Formula, Case, Functional, Remark, Result
C2H2(ads) → 2 CH(ads) on Mo3Si(110) (Si-terminated) with a preadsorbed Si coverage of 17.7 nm⁻², cell cross-section 1.35 nm^2, rev-vdW-DF2, "the surface itself rearranges; the search may have missed a lower arrangement of the layer; the barrier may be too low, as DFT didn't follow the whole path", d_TS(C–C) of the breaking bond 2.76 Å; magnitude of the imaginary frequency at the transition state in the rigid-slab approximation 158 cm⁻¹; net QTAIM charge on the adsorbate in the transition state -3.07 e; ZPE(TS) − ZPE(reactant state) -0.10 eV
scission of surface-bound CH3CH into surface-bound CH3 and CH on the Si/Ti termination of Ti5Si3(0001), -, rev-vdW-DF2, the program warned about an electronic state, d_TS(C–C) of the breaking bond 2.20 Å; magnitude of the imaginary frequency at the transition state in the rigid-slab approximation 386 cm⁻¹; ZPE(TS) − ZPE(reactant state) -0.14 eV
reaction C2H4* → 2 CH2* on Al/Cu-terminated θ-CuAl2(101), -, rev-vdW-DF2, the saddle has no imaginary mode on a rigid slab, d_TS(C–C) of the breaking bond 2.29 Å; net QTAIM charge on the adsorbate in the transition state -1.45 e; ZPE(TS) − ZPE(reactant state) -0.06 eV
elementary step CCHC* → CHC* + C* over Ir(211) in the presence of 5.5 preadsorbed O* per nm², cell cross-section 1.09 nm^2, rev-vdW-DF2, -, d_TS(C–C) of the breaking bond 2.27 Å; magnitude of the imaginary frequency at the transition state in the rigid-slab approximation 160 cm⁻¹; net QTAIM charge on the adsorbate in the transition state -0.69 e; ZPE(TS) − ZPE(reactant state) -0.05 eV